Simulation summary

C6O3N6 [P21] by G0W0 from r²SCAN => calculated least direct gap by G0W0 with spin-orbit coupling 5.48 eV, calculated excess of the least direct gap over the band gap by G0W0 with spin-orbit coupling 0.13 eV
PdSe2 [C2/c] by r2SCAN meta-GGA => bulk modulus 54 GPa
α-bismuth ferrite by HSE06 hybrid DFT => calculated least direct gap 3.57 eV, density 8.28 g/cm³, energy above competing phases 25 meV/atom [measured: density = 8.4 g/cm³]
AgMn2Ti3 [No. 123] by revTPSS => volume 14.2 Å³ per atom